{"formula": "Al2PAs", "sg": "Pmn21", "case": "uniaxial strain ∥ [010]: +1.2%", "xc": "vdW-DF-cx", "hole effective mass (harmonic mean over directions) [m₀]": 0.387}
{"formula": "K2NaGeOF5", "sg": "I4mm", "xc": "PBEsol", "hole effective mass (harmonic mean over directions) [m₀]": 2.474}
{"formula": "Ba2SrZr2SnO9", "sg": "P-3m1", "xc": "mTASK", "remark": "doubtful", "hole effective mass (harmonic mean over directions) [m₀]": 1.254}
{"formula": "HfSnO4 (hafnium tin oxide)", "sg": "P-4m2", "xc": "PBEsol", "hole effective mass (harmonic mean over directions) [m₀]": 1.630}
{"formula": "C14H4Se12", "sg": "P-1", "case": "constrained to the C14H4S12 lattice", "xc": "r2SCAN+D3(BJ)", "hole effective mass (harmonic mean over directions) [m₀]": 1.115}
{"formula": "Sr10N4SeS3", "sg": "P1", "case": "-1% biaxial strain in the (010) plane", "xc": "rev-vdW-DF2", "hole effective mass (harmonic mean over directions) [m₀]": 1.853}
{"formula": "NaNCO", "sg": "Cm", "case": "constrained to the AgNCO lattice", "xc": "HSE06", "remark": "doubtful", "hole effective mass (harmonic mean over directions) [m₀]": 3.285}
{"formula": "Sc2Sb4O8BrCl", "sg": "I4/mmm", "xc": "r²SCAN", "hole effective mass (harmonic mean over directions) [m₀]": 0.718, "G_VRH [GPa]": 50.64, "Young's modulus (Voigt–Reuss–Hill average) [GPa]": 127.7, "elastic constant C11 [GPa]": 288.0, "elastic constant C12 [GPa]": 39.47}
{"formula": "carbon dioxide (CO2)", "sg": "Pbcn", "case": "6 GPa", "xc": "HSE06+D3(BJ)", "remark": "doubtful", "hole effective mass (harmonic mean over directions) [m₀]": 2.035}
{"formula": "C7H3F2N", "sg": "P21/m", "case": "4 GPa", "xc": "LDA", "remark": "doubtful", "hole effective mass (harmonic mean over directions) [m₀]": 2.219}
{"formula": "C3H3BrO2", "sg": "Cmc21", "case": "2 GPa", "xc": "r2SCAN+D3(BJ)", "hole effective mass (harmonic mean over directions) [m₀]": 3.335, "median of the optical transition energies [eV]": 8.684}
{"formula": "RbLiSiF6", "sg": "P312", "xc": "PBEsol", "remark": "doubtful", "hole effective mass (harmonic mean over directions) [m₀]": 7.948}
{"formula": "C24H14N2O2Te2", "sg": "P21/c", "xc": "mBEEF", "remark": "doubtful", "hole effective mass (harmonic mean over directions) [m₀]": 4.939}
{"formula": "C6H6BrN", "sg": "P21/m", "case": "at 6 GPa", "xc": "HSE06+D3(BJ)", "remark": "doubtful", "hole effective mass (harmonic mean over directions) [m₀]": 2.391}
{"formula": "C7H9NO2S", "sg": "P1", "case": "2 GPa", "xc": "PBEsol+D3", "remark": "doubtful", "hole effective mass (harmonic mean over directions) [m₀]": 2.721}
{"formula": "SrHfP2O8", "sg": "P-3", "xc": "AM05", "hole effective mass (harmonic mean over directions) [m₀]": 2.158}
{"formula": "Sr4PBiS", "sg": "I4mm", "case": "2 GPa", "xc": "GLLB-SC", "hole effective mass (harmonic mean over directions) [m₀]": 0.604}
{"formula": "Na2Ge4O9", "sg": "Pca21", "xc": "WC", "hole effective mass (harmonic mean over directions) [m₀]": 2.332}
{"formula": "C8H20AuF6N4P", "sg": "C2/m", "case": "1 GPa", "xc": "HSE06+D3", "remark": "doubtful", "hole effective mass (harmonic mean over directions) [m₀]": 3.393}
{"formula": "chalcopyrite silver thiogallate", "sg": "I-42d", "case": "(100) in-plane biaxial strain of +1.6%", "xc": "r²SCAN", "hole effective mass (harmonic mean over directions) [m₀]": 0.523, "elastic strain energy [meV atom⁻¹]": 2.154, "mean in-plane stress σ_∥ (positive = tensile) [GPa]": 1.023}
{"formula": "tetrafluoromethane (CF4)", "sg": "Cmc21", "case": "3 GPa", "xc": "PBEsol+D3", "remark": "doubtful", "hole effective mass (harmonic mean over directions) [m₀]": 4.828}
{"formula": "AuAs3O6", "sg": "P2/m", "xc": "r²SCAN", "remark": "doubtful: the gap is so narrow that the bands may be inverted", "hole effective mass (harmonic mean over directions) [m₀]": 1.482}
{"formula": "Pb3ZrTi2O9 (lead zirconium titanium oxide)", "sg": "Cmmm", "case": "6 GPa", "xc": "LAK", "remark": "doubtful", "hole effective mass (harmonic mean over directions) [m₀]": 0.524}
{"formula": "PbZrSi2O7", "sg": "C2", "case": "constrained to the CaZrSi2O7 lattice", "xc": "HLE16", "remark": "doubtful", "hole effective mass (harmonic mean over directions) [m₀]": 1.967}
{"formula": "La2YAlO6 (lanthanum yttrium aluminum oxide)", "sg": "R-3", "xc": "PBEsol", "hole effective mass (harmonic mean over directions) [m₀]": 1.397}
{"formula": "Zr2PtS6", "sg": "P-3m1", "xc": "r2SCAN+D3(BJ)", "hole effective mass (harmonic mean over directions) [m₀]": 1.082, "G_VRH [GPa]": 30.14, "Young's modulus (Voigt–Reuss–Hill average) [GPa]": 73.43, "elastic constant C11 [GPa]": 163.8, "elastic constant C12 [GPa]": 36.88}
{"formula": "Mg2HfZrN4 (magnesium hafnium zirconium nitride)", "sg": "P2/m", "case": "(001) in-plane biaxial strain of +2%", "xc": "PBEsol", "hole effective mass (harmonic mean over directions) [m₀]": 0.469, "elastic strain energy [meV atom⁻¹]": 12.10, "mean in-plane stress σ_∥ (positive = tensile) [GPa]": 8.341}
{"formula": "WGeO4", "sg": "Pnna", "case": "+2% biaxial strain in the (001) plane, other dimensions held", "xc": "r²SCAN", "remark": "doubtful", "hole effective mass (harmonic mean over directions) [m₀]": 2.903}
{"formula": "C6HF5O", "sg": "Cc", "case": "uniaxial strain ∥ [100]: -1%", "xc": "rVV10", "remark": "doubtful", "hole effective mass (harmonic mean over directions) [m₀]": 6.297}
{"formula": "Bi2SbGaS6", "sg": "R3m", "case": "3 GPa", "xc": "BEEF-vdW", "hole effective mass (harmonic mean over directions) [m₀]": 0.448}
{"formula": "SrCaSnPbTe4", "sg": "P2/m", "xc": "PBEsol", "hole effective mass (harmonic mean over directions) [m₀]": 0.263}
{"formula": "CaNb2O6", "sg": "C2/m", "xc": "r²SCAN", "remark": "doubtful", "hole effective mass (harmonic mean over directions) [m₀]": 1.497}